one-shot HSE06 on r2SCAN+rVV10 orbitals and geometries run on m-ZrO2 (001) slab in vacuum (P21/c, 5 cation layers), before adsorption (remark: this method missed its lab check; the k-mesh can miss a band edge) finished: average bulk-referenced IP of the two surfaces = 8.35 eV
r2SCAN+rVV10 run on substrate-free HfO2 film with a thickness of 8 cation layers, cut parallel to the (001) plane of the polar Pca21 crystal, polar axis along c, 2 H2O adsorbed on each surface and 1 H⁺ transferred from the positive to the negative surface per 26 Å² cell (remark: the same calculation in HSE06 missed its lab check; sensitive to the arrangement of H; the k-mesh can miss a band edge) finished: ionization energy (IE) from the bulk VBM at the face with positive polarization charge = 6.16 eV, ionisation energy I from bulk Ev at the surface with negative bound charge = 5.24 eV
HSE06 on r2SCAN+rVV10 geometries run on substrate-free Hf0.5Zr0.5O2 film with a thickness of 6 cation layers, cut parallel to the (001) plane of the polar Pca21 crystal, c-axis polarization, alternating hafnium and zirconium planes, uptake of 3 H2O per face, negative face gaining 1 H⁺ from the positive face, both per 26 Å² cell (remark: not checked against measurements; some molecules are loosely bound and turn easily; sensitive to the arrangement of H; the k-mesh can miss a band edge) finished: IP of the P+ surface = 7.13 eV, E_vac − E_VBM at the negative polar surface = 6.07 eV, EA of the positively polarized surface = 1.71 eV, χ (P⁻ surface) = 0.65 eV, calculated VBM–CBM gap (counting any surface states) = 5.42 eV
one-shot HSE06 on r2SCAN+rVV10 orbitals and geometries run on substrate-free ultrathin film of anatase-type TiO2 (parent space group I41/amd, (110) orientation, 6 cation layers), before adsorption (remark: not checked against measurements; the k-mesh can miss a band edge) finished: mean IE of the two faces = 8.08 eV